Simulation summary

Sc3In2N5 [Immm], Sn substituting for Sc (site 1 of 2), 1 in 9
functional: DFT (LDA)
substitutional energy: 5.55 eV

hexagonal close-packed Al, (11-20) surface, 8.5 Å thin film
functional: DFT-PBEsol
work function: 4.08 eV
experiment: Al (Fm-3m): work function = 4.3 eV (approximate value)